Calculated properties

H5NCl2 (space group Imm2), at 4 GPa
functional: LDA
remark: without LO-TO splitting
ω_max(Γ): 3104 1/cm

cesium zinc thallium fluoride CsZnTlF₄ (space group #107)
functional: PBEsol
remark: without LO-TO splitting
ω_max(Γ): 391 1/cm

Mo-Al compound MoAl₇ (space group #10)
functional: PBEsol
remark: without LO-TO splitting
ω_max(Γ): 358 1/cm

Hg₂Zn₃CdS₅Se (space group #8), fixed MgZn₃Hg₂S₅Se cell
functional: r2SCAN
remark: without LO-TO splitting
ω_max(Γ): 327 1/cm

Sc-Ti-Mn compound ScTiMn₄ (space group #216)
functional: PBEsol
remark: without LO-TO splitting
ω_max(Γ): 370 1/cm

PdSnSb2 (space group Cmmm)
functional: r2SCAN
remark: without LO-TO splitting
ω_max(Γ): 176 1/cm

rubidium gold iodide Rb₂AuI (space group #225)
functional: PBEsol
remark: without LO-TO splitting
ω_max(Γ): 75 1/cm

Na2TlInBr4 (space group P2/m), +1.5% uniaxial strain along [100]
functional: HSE06
remark: without LO-TO splitting
ω_max(Γ): 141 1/cm

Hg2GeSiBi4 (space group I-4)
functional: PBEsol
remark: without LO-TO splitting
ω_max(Γ): 276 1/cm

MgRh5 (space group P-62m), -1% biaxial strain in the (0001) plane
functional: r2SCAN
remark: without LO-TO splitting
ω_max(Γ): 328 1/cm

Sr₃AsIBr₂ (space group #123)
functional: PBEsol
remark: without LO-TO splitting
ω_max(Γ): 158 1/cm

ZrTa5Pt2 (space group P-4m2)
functional: PBEsol
remark: without LO-TO splitting
ω_max(Γ): 302 1/cm

rubidium calcium cadmium telluride Rb₂CaCd₂Te₄ (space group #12), fixed Cs₂CaCd₂Te₄ cell
functional: PBEsol
remark: without LO-TO splitting
ω_max(Γ): 185 1/cm

SbS₂ (space group #12), (001)-plane biaxial strain: -0.5%
functional: PET-MAD-S 1.6+D3(BJ) (machine-learned potential)
remark: without LO-TO splitting
ω_max(Γ): 491 1/cm

AsS₂ (space group #5)
functional: rVV10
remark: without LO-TO splitting
ω_max(Γ): 458 1/cm

Ta4Al3 (space group P6/mmm)
functional: PET-MAD-S 1.6 (machine-learned potential)
remark: without LO-TO splitting
ω_max(Γ): 537 1/cm

molybdenum tungsten selenide Mo₂WSe₆ (space group #8)
functional: PET-OMat-S+D3(BJ) (machine-learned potential)
remark: without LO-TO splitting
ω_max(Γ): 335 1/cm

titanium selenide TiSe (space group #194), -1% uniaxial strain parallel to [0001]
functional: PET-OMAD-S (machine-learned potential)
remark: without LO-TO splitting
ω_max(Γ): 287 1/cm

Ti-Rh compound Ti₂Rh (space group #139), (100)-plane biaxial strain: -1%
functional: HSE06
remark: without LO-TO splitting
ω_max(Γ): 381 1/cm

AgCuTl2S4 (space group I-42m)
functional: r2SCAN
remark: without LO-TO splitting
ω_max(Γ): 291 1/cm

barium calcium iodide BaCa₂I₆ (space group #166)
functional: r²SCAN+rVV10
remark: without LO-TO splitting
ω_max(Γ): 207 1/cm

hafnium aluminum carbide Hf₂AlC (space group #160), fixed Hf₂GaC cell
functional: PBEsol
remark: without LO-TO splitting
ω_max(Γ): 621 1/cm

Ag3As11 (space group Cm), +1% biaxial strain in the (001) plane
functional: HSE06
remark: without LO-TO splitting
ω_max(Γ): 280 1/cm

Cu2ZnHfS4 (space group I-42m), -0.8% biaxial strain in the (001) plane
functional: PBEsol
remark: without LO-TO splitting
ω_max(Γ): 370 1/cm

Ta-Nb compound Ta₃Nb₄ (space group #139), (110)-plane biaxial strain: +1.5%
functional: PBEsol
remark: without LO-TO splitting
ω_max(Γ): 202 1/cm

Mg-Cu-Al compound MgCuAl (space group #189)
functional: HSE06
remark: without LO-TO splitting
ω_max(Γ): 348 1/cm

Ga₂SbBi (space group #122)
functional: PBEsol
remark: without LO-TO splitting
ω_max(Γ): 209 1/cm

Hf-V compound HfV₄ (space group #12), fixed HfNb₄ cell
functional: r2SCAN
remark: without LO-TO splitting
ω_max(Γ): 188 1/cm

ScBrI₂ (space group #12), P = 1.5 GPa
functional: r²SCAN+D3(BJ)
remark: without LO-TO splitting
ω_max(Γ): 273 1/cm

Ga4N3Sb (space group Pm)
functional: PET-OMat-S (machine-learned potential)
remark: without LO-TO splitting
ω_max(Γ): 677 1/cm

SrYPt2Zn2 (space group P-3m1)
functional: BEEF-vdW
remark: without LO-TO splitting
ω_max(Γ): 181 1/cm

CdLaYAl (space group F-43m)
functional: PBEsol
remark: without LO-TO splitting
ω_max(Γ): 201 1/cm